Simulation summary

Calculations on the recoil ejection of OH from the surface of rearranged form of bare monoclinic HfO2(001), then modified (added HCl: 0.9 per nm²) (kick along the outward normal to the group OH as a whole, which has 2 O-Hf bonds to the surface and whose O lies 0.94 Å below the highest atom, 1.06 nm² cell at 0 K, one trajectory after a recoil of 7.646 eV) with r2SCAN molecular dynamics yield a gain in potential energy (at 73.22 fs) of 6.29 eV.